{"formula": "Sn2Ge3S2Se3", "sg": "R3m", "case": "at 0.5 GPa", "xc": "r²SCAN", "remark": "without LO-TO splitting", "highest phonon wavenumber at q = 0 (without LO–TO splitting) [cm^-1]": 257}
{"formula": "PdAuAgSn2", "sg": "P3m1", "case": "constrained to the PdAuCuSn2 lattice", "xc": "GGA-PBEsol", "near-Fermi-level density of states (DOS, window half-width ≈ 0.2 eV) [states/eV per atom]": 0.291, "direction-averaged ω_p [eV]": 5.927, "basal-plane Drude plasma energy ħω_p [eV]": 6.525, "c-axis Drude plasma frequency [eV]": 4.498, "direction-averaged ρλ [10⁻¹⁶ Ω m²]": 13.71, "ρ_0λ within the basal plane [10⁻¹⁶ Ω m²]": 11.69}
{"formula": "FePt4Ni4", "sg": "I4/mmm", "xc": "r²SCAN", "atomic volume [A^3/atom]": 13.0}
{"formula": "PtAg3", "sg": "Pm-3m", "case": "8 GPa", "xc": "GGA-PBEsol", "near-Fermi-level density of states (DOS, window half-width ≈ 0.2 eV) [states/eV per atom]": 0.306, "mean Fermi velocity ⟨v_F⟩ [10⁵ m/s]": 8.028}
{"formula": "CaInVF6", "sg": "P312", "case": "ε = -2.25% along [0001], all other strain components zero", "xc": "r2SCAN+rVV10", "calculated band gap [eV]": 0.93}
{"formula": "Ni8Ga", "sg": "I4/mmm", "xc": "r²SCAN", "formation enthalpy [eV/atom]": -0.10}
{"formula": "TaRh2Al", "sg": "P4/mmm", "xc": "r²SCAN", "formation enthalpy [eV/atom]": -0.86}
{"formula": "Ca3STe2", "sg": "P-3m1", "xc": "GW (G0W0 from LDA)", "calculated band gap [eV]": 2.66}
{"formula": "Ge5SnS5Te", "sg": "P3m1", "case": "(0001) plane strained biaxially by -2.4%", "xc": "DFT-LDA", "strain energy per atom [meV per atom]": 3.221, "mean in-plane normal stress in the tension-positive convention [GPa]": -1.065}
{"formula": "Ag3Pt4Zn", "sg": "I4/mmm", "case": "constrained to the Mg3Pt4Zn lattice", "xc": "r²SCAN", "lowest optical phonon frequency at Γ (imaginary shown as negative) [cm^-1]": 81.67}
{"formula": "HfSi2GeSe8", "sg": "Cmm2", "xc": "r²SCAN", "remark": "doubtful: the result may have an error that comes from the set-up or the analysis", "average distance from the Se site to its first coordination shell [Å]": 2.599}
{"formula": "Ir4SeS3F4", "sg": "R3m", "xc": "rVV10", "formation enthalpy [eV/atom]": -0.88}
{"formula": "Tl2PdCl3Br", "sg": "Amm2", "case": "-1.6% uniaxial strain along [001]", "xc": "GGA-PBEsol", "remark": "without LO-TO splitting", "highest phonon wavenumber at q = 0 (without LO–TO splitting) [cm^-1]": 329}
{"formula": "Ir3Zn", "sg": "P-6m2", "case": "constrained to the Co3Zn lattice", "xc": "r2SCAN+rVV10", "calculated band gap [eV]": 0.00}
{"formula": "KNa2H2F", "sg": "Amm2", "xc": "r²SCAN", "atomic volume [A^3/atom]": 16.0}
{"formula": "Ba4SbTe2Br", "sg": "I4/mmm", "xc": "r²SCAN", "formation enthalpy [eV/atom]": -1.99}